According to DFT-PBEsol, MgHgO2(11-20) [#156] (10.1 Å thick film) has a surface energy of 0.56 J/m².
At the PW91 level, hexagonal diamond Si(11-20) [#194] (H-terminated 9.6 Å slab) shows an electron affinity of 3.49 eV.
According to PET-MAD-S 1.6 (machine-learned potential), WAlBi(100) [#107] (8.8 Å thick film) has a surface energy of 1.46 J/m².
At the MACE-MPA-0 (machine-learned potential) level, GaBP2 [#160] (remark: without LO-TO splitting) shows a highest zone-center phonon frequency of 550 cm⁻¹.
At the DFT-r2SCAN level, PdSe2 [#205] shows a lattice constant a of 6.238 Å.
At the DFT-PBE level, Al substituting for Sn in β-Sn [I41/amd] (3.12% Al) shows a density of states within about 0.4 eV of the Fermi level of 0.526 states/eV per atom.
According to SevenNet-0 (machine-learned potential), Ga3AlO6 [#146] has a bulk modulus of 206 GPa.
According to DFT-r2SCAN, TiTaGe2Si2(110) [#22] (6.3 Å thick film) has a work function of 4.73 eV.
According to PET-OMat-S (machine-learned potential), In4P2AsSb(010) [#8] (4.3 Å thick film) has a surface energy of 0.35 J/m².
According to vdW-DF-cx, substitutional oxygen on the nitrogen site in MoN [#194] (with 6.25% oxygen) has a density of states within about 0.4 eV of the Fermi level of 0.462 states/eV per atom.
According to DFT-PBE, AlB3P2Sb2 [#6] has a lattice constant a of 5.465 Å, a lattice constant b of 3.339 Å, a lattice constant c of 7.866 Å, a density of 4.445 g/cm³, a mean distance to the nearest neighbour of 2.051 Å and a mean distance from Al to its nearest neighbour of 2.200 Å.
At the optB88-vdW level, Ta2O5(010) [#65] (13.1 Å thick film) shows an ionization potential of 5.69 eV.
According to r2SCAN+D3(BJ)-ATM, substitutional silicon on the gallium site (site 2 of 5) in Ga5Al3N8 [#156] (1 out of 15) has a substitution energy of 0.79 eV.
According to DFT-PBE, a neutral indium vacancy in In2PN [#115] (32-atom simulation cell) has a mean outward shift of the defect site's first shell of neighbours of -0.170 Å and a largest shift of a host atom of 0.795 Å.
At the DFT-PBE level, In3Ga2AsSb4 [#8] shows a density of 5.360 g/cm³, a mean distance to the nearest neighbour of 2.690 Å, a lattice constant a of 14.97 Å, a lattice constant b of 4.520 Å, a lattice constant c of 11.04 Å and a β of the conventional cell of 119.9 °.
According to PBE+D3(BJ), AlScO3 [#156] has a lattice constant a of 3.131 Å, a lattice constant c of 6.564 Å, a density of 3.574 g/cm³, a mean distance to the nearest neighbour of 1.881 Å and a mean spacing of the layers of 6.564 Å. Experiment gives AlScO3 (perovskite, Pnma) a density of 4.28 g/cm³.
According to DFT-PBE, 211 MAX phase Ti2AlC(11-20) (6.1 Å thick film) has a work function of 3.35 eV.
According to PET-MAD-S 1.6 (machine-learned potential), LiInTe2 [#140] has a volume of 29.6 Å³ per atom.
At the DFT-PBEsol level, B4N3P [#156] (remark: without LO-TO splitting) shows a highest zone-center phonon frequency of 1123 cm⁻¹.
According to DFT-PBEsol, a neutral Y vacancy in YAlO3 [Imma] (40-atom cell, from the pure elements) has a formation energy of 12.86 eV.
According to DFT-PBEsol, the (101) surface of LaBiOSe2 [P4/nmm] (7.9 Å film) has a mean distance to the nearest neighbour of 2.518 Å, a distance between the film's outermost nuclei of 6.819 Å and a shortest distance between two atoms of 2.188 Å.
At the RPBE level, CsCl-type ScAl(110) (16.6 Å thick film) shows a density of states within about 0.2 eV of the Fermi level of 0.549 states/eV per atom.
At the r2SCAN+rVV10 level, C16 Zr2Ni [#140] shows a density of states within about 0.2 eV of the Fermi level of 0.956 states/eV per atom.
At the DFT (LDA) level, Sb2SeTe2 [#8] (remark: doubtful: it includes the strain energy of another functional's geometry) shows a formation energy of -0.14 eV per atom.